DFT results

Cu2MgSe2 (space group R-3m, No. 166), (11-20) surface plane, 11.7 Å thin film; MACE-MPA-0 (machine-learned potential); surface energy σ 0.4 J/m2
MgTi (space group P4/nmm, No. 129), (101) surface plane, 16.4 Å thin film; SCAN+rVV10 (remark: doubtful: it includes the strain energy of another functional's geometry); surface energy σ 1.6 J/m2